compound & system & theory & remark & Fermi-referenced Cu 2p3/2 XPS binding energy calibrated to a single measured peak [eV] & Cu 2p3/2 binding energy shift relative to the substrate peak [eV] \\
\hline
bare Cu(111) & surface Cu atom (bonded to 9 Cu, and to Si of the adsorbate; level with the adsorbate-free surface's top heavy atom; Cu-Cu 2.48 to 2.56 Å, Cu-adsorbate Si 2.53 Å; one of 2 alike) beside reacted Si2H6 (split into 2 × SiH3 (on Cu)), coverage 1.14 per nm² & PBEsol ΔSCF on r2SCAN+rVV10 geometries & its lab check passed, but had no case like this; other products may be lower & 932.75 & -0.06 \\